ZrN (#189) by MACE-MPA-0 (machine-learned potential) → formation energy -1.41 eV/atom [experimental value: ZrN (fcc metal lattice, Fm-3m): formation enthalpy -365.3 kJ/mol (298 K)]
Ge2 Nd1 Pd2 (I4/mmm) by HSE06 hybrid DFT → magnetic moment 0.72 μB/atom